optB88-vdW run on TiSn₂Pt₂Se₁₀, neutral missing selenium atom (next to 1 Sn and 2 Ti) in a sheet, 30 atoms/cell finished: work function = 5.0 eV